DFT results

1. HfSTe in P3m1, No. 156, two-dimensional (2D) nanosheet, 1 monolayer: PBE+D3(BJ) cleavage energy E_cl 0.43 J/m2
2. SnBiSbS4 in R3m, No. 160, two-dimensional (2D) nanosheet, 1 monolayer: LDA cleavage energy E_cl 0.21 J/m2